crystal  space group  system  method  remark  result
a-InGaO (In:Ga = 1:2)  -  O atom (neighbours Ga at 1.87 Å (which has 4 O), In at 2.11 Å (5 O), In at 2.19 Å (6 O); 2.53 Å from the defect) at an O vacancy (charge +2; the missing O was bonded to 3 Ga; nearest metals Ga at 1.9 Å, Ga at 2.2 Å, Ga at 2.6 Å, In at 2.8 Å and Ga at 3.1 Å), 1 eV broadening, energies calibrated against the measured ZnO peak  r2SCAN with half a core hole  not checked against measurements; a learned potential made the glass; includes a lasting rearrangement of the glass  X-ray absorption cross-section σ at O K-edge peak 1 of 2 0.93 Mb; σ_peak (O K-edge, 2nd of 2 peaks) 1.16 Mb
amorphous HfO2 film on amorphous InGaZn4O7  -  Zn atom (bonded to 3 O at 1.94 to 2.10 Å and 1 Zn at 2.61 Å; 1.7 Å from the defect's centre; 2.6 Å into the amorphous InGaZn4O7 from the interface) at an O vacancy (charge 0; 2.7 Å into the amorphous InGaZn4O7 from the interface) in a stack  HSE06 ΔSCF  atoms' shifts narrowly missed their lab check; one small model of the interface  Zn 2p BE shift vs. the same atom without the defect 0.12 eV
bixbyite In2O3  -  vacancy-Zn pair (V_In–Zn_In), In sites: CN = 6 to O, d_avg = 2.18 Å, and CN = 6 to O, d_avg = 2.19 Å, M = 0 μB (q = -2), 1 μB (q = -3), metastable at q = -2  HSE06 hybrid DFT  one charge is never the lowest (negative U); a lower electronic state was found; the pair isn't bound at some charges; one vibration describes it poorly; the host also self-traps holes; from an extrapolated curve; such barriers missed their lab check, and real ones can be far lower  Marcus activation energy for hole capture by the defect in charge state -3 0.06 eV
CF on O-precovered Ru(0001) (3.9 O/nm²)  -  1.02 nm² of surface per periodic cell  r2SCAN+rVV10//rev-vdW-DF2  the same calculation in rev-vdW-DF2 missed its lab check on clean surfaces  formation energy taking CH4(g), HF(g) and H2(g) as reference states 1.81 eV; change in adsorbate binding energy from the clean surface (positive = weakened, negative = strengthened) 0.68 eV
antipolar orthorhombic (Pbca) HfO2 with Mg on 6.25% of the cation sites and Nb on 12.5% of the cation sites  -  stress-free, one quasi-random Hf26Nb4Mg2O64 cell  r2SCAN+rVV10  -  average effective coordination number of O 3.4; mean interatomic distance from O to its bonded neighbors 2.115 Å
beta-Si3N4  P6_3/m  P-Hf pair (P_Si–Hf_Si), charge 0, spin 1/2, about C1 symmetry, nucleus: P with 4 N at 1.57 to 1.67 Å, part of the defect, 3.07 Å from the atom with the most spin  r2SCAN on HSE06 geometries  this charge is never the stable one; the isotropic part lacks core polarization  isotropic component of the phosphorus-31 hyperfine tensor 299 MHz; dipolar ³¹P hyperfine coupling T (A∥ = A_iso + 2T) 12.1 MHz
interstitial H in the near-interface region of the Al2SiO5/GaN(0001) system  -  Ga-face (0001) GaN/amorphous Al2SiO5 interface 1, 1.8 Å on the a-Al2SiO5 side, bonded to 1 O in charge state +1, to 1 Si in charge state -1  r2SCAN meta-GGA  one site in one model; shallow levels aren't counted; includes a wider rearrangement of the stack; its depth differs with its charge  stable defect charge at EF − EV = 0, with EV that of GaN 1 e; charge state with the lowest formation energy for EF at the CBM of GaN -1 e
diffusion of the pair of substitutional S and a vacancy on Si sites along the Σ5 (310)[001] symmetric tilt grain boundary in fluorite NiSi2  -  -  r2SCAN meta-GGA  not checked against measurements; a lower path may exist  migration barrier along [001] 1.71 eV; migration barrier along [1-30] 2.25 eV; lowest-direction migration energy relative to bulk 0.15 eV; migration barrier in the easiest direction minus the bulk's, plus the segregation energy -0.88 eV
amorphous Ru54Al36C10  -  melt-quenched  DFT (PBEsol)  a learned potential made the glass  ρ 8.23 g/cc
amorphous InGaZnO_x (In/Ga/Zn molar ratio 1/3/2)  -  O atom (bonded to 1 In, 1 Ga and 1 Zn; 3.56 Å from the defect) at an O vacancy (charge 0; the missing O was bonded to 2 Ga and 1 Zn; nearest metals Ga at 1.7 Å, Ga at 1.7 Å, Zn at 2.8 Å, Ga at 3.2 Å and Ga at 3.3 Å)  r2SCAN meta-GGA  not checked against measurements; a learned potential made the glass; with the core hole its sign may differ  O 1s BE shift (initial state only) vs. mean O BE of the defect-free film -0.75 eV; initial-state O 1s core-level shift (CLS) from the same atom's binding energy in the pristine structure 0.06 eV
rutile SnO2  -  Rh on the Sn site (Rh_Sn), charge +1, spin 1, about D2h symmetry, nucleus: Rh with 6 O at 1.94 to 1.96 Å, part of the defect and with the most spin  DD-PBE0 on HSE06 geometries  transition-metal guests' couplings missed their lab check; the orbital term is left out, and may be large  ¹⁰³Rh isotropic hyperfine parameter a 39.6 MHz; anisotropic ¹⁰³Rh hyperfine constant b (A∥ = a + 2b) -10.8 MHz
gaseous Sn(SMe)4  -  name: tetrakis(methanethiolato)tin  binary-encounter-Bethe (BEB) theory on G0W0 levels//ωB97X-D3(BJ)  not checked against measurements  total electron ionization cross section at 10 eV 0.709 Å²; total electron ionization cross section at 12 eV 3.08 Å²; total electron ionization cross section at 15 eV 7.46 Å²; total electron ionization cross section at 20 eV 15.4 Å²; total electron ionization cross section at 30 eV 25.7 Å²; total electron ionization cross section at 50 eV 32.6 Å²
hexagonal Pd2Si  P-62m  Mg in an interstitial position (Mg_i)  r2SCAN meta-GGA  -  Bader charge on Mg 1.59 e; magnetic moment on the Mg atom 0 Bohr magnetons; V_rel 18.6 Å^3; shortest magnesium-palladium distance 2.51 Å; shortest magnesium-silicon distance 2.75 Å
Si3N4/Si(001)  -  N atom (bonded to 1 H at 1.01 Å and 2 Si at 1.72 to 1.73 Å; bonded to the added H; 0.4 Å into the amorphous Si3N4 from the interface) at interstitial H (charge 0; spin moment 1 μB; 0.3 Å into the Si from the interface) in a stack  HSE06 hybrid DFT  one small model of the interface; the H stays a proton, with its electrons on the stack's own atoms  IAO partial charge on N in the ground state -1.03 e
Q³ α-cristobalite SiO2(101) surface (4.9 SiOH nm⁻²)  -  band of the O-H stretch of hydrogen-bonded OH bonded to Si (the higher in wavenumber of 2 such; one mode per cell) at the reacting site after the step Sn-O-H* + HfCl4 → Sn-O-HfCl3* + HCl (earlier: SnCl4 binds at O-H and loses Cl as HCl, then H2O replaces the grafted group's Cl with OH, releasing HCl (three times)), cell covering 1.6 square nanometres  DFT (PBEsol)  the product may have lower forms  average bond length for the stretching mode 0.986 Å
gas-phase formation of IrH(CO)3 and SiHCl3 from IrCl(CO)3 and SiH2Cl2 via ligand exchange  -  -  CCSD(T)//ωB97X-D3(BJ)  not checked against measurements; its basis overbinds saddles with such heavy atoms, so the barrier is probably too low  relative enthalpy ΔH of the singlet TS in step 1 of 2 at 298 K (separated reactants as zero) 17.4 kJ/mol